Simulation summary

formula & system & functional & remark & ¹H isotropic hyperfine parameter a [MHz] & ¹H HFCC (smallest-magnitude principal component) [MHz] & principal value of A(¹H) with the second-largest magnitude [MHz] & largest-magnitude principal value of the ¹H hyperfine tensor [MHz] \\
\hline
amorphous InGaZnO4 (cooled at 270 K/ps) & H atom (neighbours Zn at 1.83 Å (which has 5 O), Ga at 2.04 Å (4 O); nearest O at 2.30 and 2.33 Å) with the most spin in its sphere at interstitial H (charge 0; as H on metal; nearest metals Zn at 1.8 Å, Ga at 2.0 Å, Zn at 2.7 Å, In at 3.1 Å and Ga at 3.1 Å) & HSE06 on r2SCAN geometries & a learned potential made the glass; the structure isn't a minimum in HSE06; this form is never the stable one in HSE06 & 1072 & 1066 & 1073 & 1077 \\